Ga3 In1 Zn4 Zr8 in Immm
functional: DFT-PBEsol
formation energy from the elements: -0.41 eV per atom

Ag2 F8 Ti1 in P-3m1
functional: rSCAN
remark: doubtful: it includes the strain energy of another functional's geometry
formation energy from the elements: -2.29 eV per atom

Ag3 Na1 S2 in Fd-3m
functional: DFT-r2SCAN
formation energy from the elements: -0.47 eV per atom

ScTiGe4 in Amm2
functional: DFT-PBEsol
formation energy from the elements: -0.59 eV per atom

Mg4 Pt5 Y1 in P4/mmm
functional: DFT-HSE06
remark: doubtful: it includes the strain energy of another functional's geometry
formation energy from the elements: -1.01 eV per atom

Ni3 Pt1 Si8 in Pm-3m
functional: DFT-PBEsol
formation energy from the elements: -0.45 eV per atom

Cu4 Zn5 in I4/mmm
functional: AM05
formation energy from the elements: -0.10 eV per atom

La1 O6 Sn1 Ti1 in I-4
functional: MACE-MPA-0 (machine-learned potential)
formation energy from the elements: -2.54 eV per atom